Computed values

Zn6Te5Se [P31m], In substituting for Zn (site 3 of 3), 5.56% In / r2SCAN / lattice parameter along the a axis: 7.429 angstrom / c-axis length: 7.078 angstrom / relative change in mean atomic volume: 2.433 %
Re3S4Cl [P-1], sheet, 1 layer / PBE+D3(BJ) / nearest-neighbor distance averaged over all atoms: 2.376 angstrom / thickness t measured between outermost atomic centres: 7.905 angstrom / lattice parameter along the a axis: 6.329 angstrom / length of lattice vector b: 6.365 angstrom
Ga₂TeSe [P3m1] / PBE+D3(BJ) / heat of formation: -0.4 eV atom⁻¹
V2B3 [Cmcm], (001) surface, 6.0 Å film / PET-OMat-S (machine-learned potential) / γ_surf: 3.6 J m⁻²
zinc-blende ZnTe / GLLB-SC / computed band gap: 1.8 eV; vs measured: band gap 2.2 eV (approximate)
W3GeSi5 [Fmm2] / PET-OMAD-S (machine-learned potential) / G_Hill: 163.9 GPa / Young's modulus (Voigt–Reuss–Hill average): 390.4 GPa
CuGaAsCl(010) surface [Cc], film thickness 3.9 Å / PBE+D4 / IP: 5.5 eV
BaMoS₄(001) surface [I4₁/a], film thickness 12.2 Å / PBEsol / γ_surf: 0.2 J m⁻²
GaS, sheet / PBE / IP: 6.0 eV
Sr2HfZrO6 [I4/m] / r2SCAN / computed band gap: 4.4 eV
HfO2 [P42/nmc], under -3% of biaxial strain in the (001) plane / PBE / lattice parameter along the a axis: 3.481 angstrom / c-axis length: 5.342 angstrom
B₃AlN₄(112̄0) surface [P3m1], film thickness 4.0 Å / LDA / IP: 5.5 eV
CdBrI, Se-on-Br substitution (Se_Br) in a sheet, biaxial ε∥ = -0.8%, doping level 1 in 12 / PBEsol / lattice parameter along the a axis: 4.073 angstrom / thickness t measured between outermost atomic centres: 3.375 angstrom / average distance from the impurity site to the 3 nearest atoms: 2.611 angstrom / relative change in area per atom: 0.000 %
γ-indium monoselenide, 2D sheet, 3-layer slab / PBE0@PBE / computed smallest direct gap: 1.952 eV; vs measured: bulk InSe (rhombohedral, R3m): smallest direct gap 1.35 eV
Ge₂Sb₂Te₅ (GST) [Cm], (010) face, film thickness 12.0 Å / r2SCAN / nearest-neighbor distance averaged over all atoms: 2.770 angstrom / height difference between the highest and lowest nuclei in the film: 9.684 angstrom / shortest interatomic distance d_min: 2.718 angstrom
Sc₃InAlN₅ [I4mm] / PBE / me*: 0.26 m_e
AgCu₅Sn₂ [Pmm2] / r2SCAN / lattice parameter along the a axis: 4.329 angstrom / length of lattice vector b: 5.790 angstrom / c-axis length: 4.760 angstrom
Pb₆ZnSnSe₃Te₅ [Amm2] / HSE06 (remark: doubtful: it includes the strain energy of another functional's geometry) / energy relative to the composition-weighted average of Pb₆Sn₂Se₃Te₅ and Pb₆Zn₂Se₃Te₅ in their Amm2 forms: 4.740 meV/atom
SnSiO₄ [Pmn2₁] / PBE / heat of formation: -2.0 eV atom⁻¹
monoclinic zirconia(001) surface [P2₁/c], film thickness 10.3 Å / PBE (remark: doubtful: it includes the strain energy of another functional's geometry) / γ_surf: 1.2 J m⁻²; vs measured: ZrO2 (monoclinic, P21/c): mean surface energy 3.4 J/m² (surface enthalpy, anhydrous surface, averaged over facets, calorimetry on nanoparticles)
TiHfCN [R3m], neutral Hf vacancy (V_Hf), 28-atom supercell / r2SCAN / mean outward displacement of first-shell atoms from the defect site: 0.099 angstrom / maximum change in position of a host atom: 0.120 angstrom
CoTiO₃ (cobalt titanate) [R3̄], (0001) face, film thickness 13.8 Å / WC / magnetization M: 0.6 μ_B/atom
Hf₄S₄TeSe₃ [P1] / r2SCAN+D3(BJ) / cell volume per atom: 25 Å3/atom
Bi₃SbTe₆ [Cm], 2D sheet, 3-layer slab / PBE+D3(BJ) (remark: doubtful) / electron affinity (EA): 4.5 eV
ZrNb₂ [Fd3̄m], Hf-on-Zr substitution (Hf_Zr), 25% Hf-doped / LDA / density of states within about 0.4 eV of the Fermi energy: 1.522 states/eV per atom
W₄TeS₇, 2D sheet / PBEsol (remark: doubtful) / electron affinity (EA): 5.5 eV
Y₃LuNi₄Sb₄ [P4̄3m] / PBEsol / heat of formation: -0.9 eV atom⁻¹
Sn₃Si₂GeO₁₂ [P1] / PBE (remark: doubtful) / mh* (harmonic average over directions): 6.268 m_e
Ba₂TiSnO₆ [Fm3̄m] / PBE / highest Γ-point phonon frequency of the simulation cell: 716.5 cm-1
Hf2CO [R-3m] / PBEsol (remark: without LO-TO splitting) / highest Γ-point phonon frequency: 675 cm-1
In₆Se₅S [Cm], 2D sheet, layer number N = 1 / vdW-DF-cx (remark: doubtful: it includes the strain energy of another functional's geometry) / heat of formation: -0.5 eV atom⁻¹
CrSn2 [P6422], (0001) surface, 12.4 Å film / PBEsol / computed band gap: 0.0 eV